{"formula": "H2S on the bare tantalum (110) surface", "case": "coverage 0.81 per nm², reacted: split into S (on Ta) and 2 × H (on Ta), 2 S-H bonds opened", "xc": "vdW-DF2", "remark": "the same calculation in r2SCAN+rVV10 missed its lab check; other products may be lower", "reactive adsorption energy E_ads vs. gas-phase adsorbate (more negative = stronger binding) [eV]": -4.74}